Computed values

We ran ωB97M-V//ωB97X-D3(BJ) on cleavage of the MnO–Cl bond in gas-phase MnOCl (remark: not checked against measurements; spin-contaminated) and found that its BDE at 0 K is 3.87 eV.
We ran HSE06-D3(BJ) on r²SCAN+rVV10 geometries on a bilayer of H-WSTe (Te-W-S from the bottom) on WSe2 midway between AbA BcB and AbA CaC stacking (registry given bottom first, anions in caps, strained to a shared lattice constant a) (remark: not checked against measurements; sensitive to the layer spacing, which this method didn't relax) and found that its total energy relative to the AbA BcB configuration is 21.81 meV per unit cell.
We ran r²SCAN+rVV10 on trisilylamine adsorbed on Si(111), with one H on each top Si atom (intact molecule, surface coverage 0.87 nm^-2) and found that its closest-contact distance between adsorbate Si and surface H atoms not bonded to each other is 3.08 angstrom.
We ran r²SCAN+rVV10 on a freestanding (111)-oriented ZrO<sub>2</sub> thin film 5 cation layers thick, cut from the ferroelectric orthorhombic Pca2_1 phase (polar axis c, in-plane lattice relaxed, with areas as cut, with 1 × (OH⁻ added on the positive face and H⁺ added on the negative face) per 46 Å² cell) (remark: the same calculation in HSE06 missed its lab check; sensitive to the arrangement of H; the k-mesh can miss a band edge) and found that its ionization energy from the bulk VBM at the positive polar surface is 6.49 eV and its ionization energy from the bulk VBM at the negative polar surface is 6.53 eV.
When a 5-layer stack of BN in Ab Bc Cb Ba Ac stacking (sites lettered from the bottom, anions in capitals) is calculated with LDA (remark: not checked against measurements), the lattice constant a (taken from the isolated layer and kept fixed) is 2.489 angstrom, the electrostatic potential of the top vacuum region relative to the bottom one is 448.8 mV and the out-of-plane polarization P_2D (positive upward) is 3.974 pC/m.
When an O atom (bonded to 2 In and 2 Zn; 3.16 Å from the defect) at an O vacancy (charge +2; the missing O was bonded to 2 In and 1 Zn; nearest metals In at 2.1 Å, Zn at 2.2 Å, In at 2.3 Å, Zn at 2.9 Å and In at 2.9 Å) in indium zinc oxide (amorphous, 1 In per 1 Zn) is calculated with r2SCAN (remark: such values missed their lab check; a learned potential made the glass), the ¹⁷O C_Q is -3.00 MHz and the quadrupolar asymmetry parameter η<sub>Q</sub> is 0.85.
We ran HSE06 on a pair made of a substitutional Cu impurity at the Zn site and a substitutional F impurity at the O site in B4 ZnO (charge +1, spin 1/2, about Cs symmetry, nucleus: O with 1 Cu at 1.87 Å and 3 Zn at 1.97 to 2.01 Å, 1.87 Å from the atom with the most spin, mean of 2 alike) and found that its isotropic hyperfine parameter a for ¹⁷O is -13.9 MHz, its ¹⁷O dipolar hyperfine coupling T (A∥ = a<sub>iso</sub> + 2T) is -11.6 MHz, its ¹⁷O nuclear quadrupole coupling e²Qq/h is -1.01 MHz, its electric field gradient asymmetry parameter is 0.84, its Voronoi spin population of the atom is 0.062 electrons and its local s-channel spin population (PAW-sphere projection) is 0.002 electrons.
When the etch step *NbCl3 + *Cl → NbCl4(g) (the Nb is an adatom, and takes Cl from the terrace) on Nb(110) with 4.9 Cl per nm² on its terrace (1.23 nm² cell) is calculated with rev-vdW-DF2//r²SCAN+rVV10 (remark: not checked against measurements), the energy change of the surface reaction up to the adsorbed products, without desorption is 0.36 eV and the energy change to the adsorbed product in its lowest-energy binding mode found is -0.01 eV.
We ran r²SCAN+rVV10 on a Cl atom (bonded to Nb, and to Ru of the surface; one of 4 alike) of intact adsorbed NbCl5 on clean RuAl(110) (at a coverage of 1.00/nm²) (remark: at best metastable, as a reacted form is lower) and found that its length of the Cl–Nb bond is 2.44 angstrom, its Cl–Ru bond length to the surface is 2.39 angstrom and its height above the topmost non-hydrogen atom of the adsorbate-free surface is 2.5 angstrom.
When TiAs (titanium arsenide) (space group P6<sub>3</sub>/mmc) (at the r2SCAN equilibrium geometry) is calculated with r²SCAN + SOC + Boltzmann transport with a constant mean free path (remark: the same calculation in r2SCAN missed its lab check), the ordinary R<sub>H</sub> (B ∥ a, B → 0, 295 K) is -1.78 ×10⁻¹⁰ m³/C, the ordinary part of the weak-field Hall coefficient at 295 K for H//c (R<sub>H</sub> < 0 if electron-like) is -3.00 ×10⁻¹⁰ m³/C and the directional mean of the ordinary Hall coefficient for ω<sub>cτ</sub> ≪ 1 at 295 K (R<sub>H</sub> < 0 for electrons) is -2.18 ×10⁻¹⁰ m³/C.
When the reaction Ga* + SiCl4(g) → [1 Si in Ga's place, with 1 Cl adsorbed]* + GaCl3(g) at a top Ga atom (originally bonded to 3 O) on β-Ga<sub>2</sub>O<sub>3</sub> (010), clean surface (lateral cell area of 1.37 nm²) is calculated with ωB97M-V//r²SCAN+rVV10 (remark: not checked against measurements; the surface is metastable, as it has a lower form), the conversion reaction energy is -3.28 eV.
We ran B2GP-PLYP-D3(BJ)//ωB97X-D3(BJ) on the gas-phase dissociative electron attachment e⁻ + Mo(MeCp)2 → Mo(MeCp)⁻ + MeCp (remark: not checked against measurements) and found that its thermodynamic energy threshold E<sub>thr</sub> at 0 K is 4.85 eV.
When the 12 Zn atoms in gallium zinc oxide (amorphous, 5 Ga per 1 Zn) (sample 2, generated by quenching, no defect introduced) is calculated with r²SCAN with semicore states (remark: such values missed their lab check; a learned potential made the glass), the mean absolute C_Q(⁶⁷Zn) (all sites) is 24.1 MHz, the mean absolute value of C_Q (e²qQ/h) for ⁶⁷Zn in the 8 ZnO4 polyhedra is 26.3 MHz and the mean absolute value of C_Q (e²qQ/h) for ⁶⁷Zn in the 4 ZnO5 polyhedra is 19.7 MHz.
When a substitutional Pt impurity at the C site in TaC (tantalum carbide) (space group Fm-3m) is calculated with optB86b-vdW on r²SCAN geometries (remark: not checked against measurements), the defect formation energy of dissolved Pt, carbon chemical potential from diamond, Pt from its bulk is 4.08 eV.
We ran r2SCAN on Ti segregant at the N-terminated Rh(111)/TiN(111) coincidence interface (solute occupying an Rh site 1.0 Å from the interface plane, one per 1.00 nm², surface cells matched 16:13, rotated by 13.9°, TiN strained -0.4% and -0.4%) (remark: not checked against measurements; an idealized interface, with no sites tried inside the TiN) and found that its impurity segregation energy with respect to the substitutional position in bulk Rh (negative = attractive) is -0.24 eV.
When the gas-phase reaction HCl + SiH(NH2)3 → H2 + SiCl(NH2)3 (second reactant: a molecular model of a hydride on nitride; surface modeled: silicon nitride) is calculated with transition-state theory with Eckart tunneling on PW6B95-D3(BJ)//ωB97X-D3(BJ) (remark: not checked against measurements), the log10(k<sub>∞</sub>/cm³ molecule⁻¹ s⁻¹) at 100 °C is -25.4, the log10(k<sub>∞</sub>/cm³ molecule⁻¹ s⁻¹) at 200 °C is -22.9, the log10(k<sub>∞</sub>/cm³ molecule⁻¹ s⁻¹) at 300 °C is -21.2 and the log10(k<sub>∞</sub>/cm³ molecule⁻¹ s⁻¹) at 400 °C is -20.0.